Computed values

C-type Y$_{2}$O$_{3}$, Ge substitutional on Y, defect charge +1, Y site with CN = 6, host d(Y–O) = 2.25–2.33 Å
functional: DFT (r2SCAN)
remark: such values missed their lab check
initial-state O 1s binding-energy shift from the perfect crystal (mean over 4 atoms 1.8 Å from the defect's centre): 1.25 eV
initial-state O 1s binding-energy shift from the perfect crystal (mean over 2 atoms 2.8 Å from the defect's centre): -0.20 eV

the reaction CH3CC* + O* → CH2CC* + OH* on Mo(321)
functional: harmonic transition-state theory on rev-vdW-DF2
remark: this method missed its lab check on barriers
log10 of the forward rate constant in s⁻¹ (200 °C, per site at unit coverages): -1.3
log10 of the forward rate constant in s⁻¹ (300 °C, per site at unit coverages): 1.1
log10 of the forward rate constant in s⁻¹ (400 °C, per site at unit coverages): 2.8
log10 of the backward rate constant in s⁻¹ (300 °C, per site at unit coverages): 5.6

gaseous Sn(vinyl)2, name: divinyltin
functional: binary-encounter-Bethe (BEB) theory on Hartree-Fock orbitals with an ωB97M-V threshold
remark: not checked against measurements
total electron-impact ionization cross section at 70 eV: 14.3 Å²
total electron-impact ionization cross section at 100 eV: 13.5 Å²
total electron-impact ionization cross section at 200 eV: 10.2 Å²
total electron-impact ionization cross section at 500 eV: 5.79 Å²
total electron-impact ionization cross section at 1000 eV: 3.46 Å²

amorphous In-Ga oxide (In:Ga = 1:2), O atom (bonded to 2 In and 1 Ga; 3.27 Å from the defect) at interstitial H (charge -1; as H on metal; nearest metals In at 1.8 Å, Ga at 1.9 Å, Ga at 3.2 Å, In at 3.3 Å and Ga at 3.7 Å)
functional: DFT (r2SCAN)
remark: such values missed their lab check; a learned potential made the glass; usually not the lowest form at this charge
quadrupole coupling C_Q of ¹⁷O: 5.09 MHz
field-gradient asymmetry η: 0.22